Simulation summary

At the PBE level, Al4 Nb1 Ti1 (P2) (remark: doubtful: the result may have an error that comes from the set-up or the analysis) shows a Ti-site bond distance averaged over the first neighbor shell of 2.885 angstrom.